Calculated properties

At the r2SCAN level, HfCuGe (I4/mmm) shows a compression modulus of 148 GPa. At the G0W0@r2SCAN level, CaTi2SnO6 (Amm2) shows a theoretical Eg,dir − Eg (G0W0, no excitonic effects) of 0.00 eV. At the r2SCAN level, Li2GeTeO6 (R3) shows an E_form of -1.74 eV per atom. At the HSE06 level, MgInF5 (C2/c) shows a theoretical band gap of 7.14 eV. According to r2SCAN, Zr5TiN6 (P6_3/mcm) has a ρ of 6.98 g/cm³, an energy relative to the most stable decomposition products of 32 meV per atom, a cohesive energy of 7.07 eV per atom and a density of states at the Fermi energy of 0.14 per eV per atom. At the r2SCAN level, FeCoBe2 (P4/mmm) shows a G-modulus of 125 GPa and a Young's modulus of elasticity of 300 GPa. At the r2SCAN level, Hf4MoC4 (I4/m) shows a V/N of 13.2 A^3/atom. At the G0W0@HSE06 level, NiTeO4 (P2_1/c) shows a G0W0/HSE06 lowest spin-allowed direct bandgap of 3.37 eV, a spin splitting of the conduction band edge (HSE06+G0W0) of 0.00 eV, a QP energy gap Eg from HSE06-based G0W0 of 3.34 eV and an energy separation between spin-up and spin-down valence band maxima from one-shot GW on HSE06 of 0.00 eV. According to r2SCAN+rVV10, LiMn3S6 (P-3m1) has a ρ of 3.53 g/cm³, an energy relative to the most stable decomposition products of 27 meV per atom, a cohesive energy of 3.97 eV per atom and a density of states at the Fermi energy of 0.24 per eV per atom. At the spin-polarised G0W0@HSE06 (with r2SCAN+U's spin-orbit coupling added) level, Ge2VO6 (C2/c) shows an exchange splitting of the conduction band minimum from G0W0 on top of HSE06 including spin-orbit coupling of 0.51 eV, a SOC-corrected G₀W₀ bandgap (HSE06 starting point) of 3.42 eV and an energy of the lowest unoccupied d state above the CBM (G0W0 on HSE06, with SOC) of 0.00 eV. At the r2SCAN level, CsCl-type TaW shows a ρ of 18.03 g/cm³, a cohesive energy of 8.06 eV per atom and a density of states at the Fermi energy of 0.783 per eV per atom. According to r2SCAN, LaPt2GaSi (P4/nmm) has a V/N of 18.9 A^3/atom.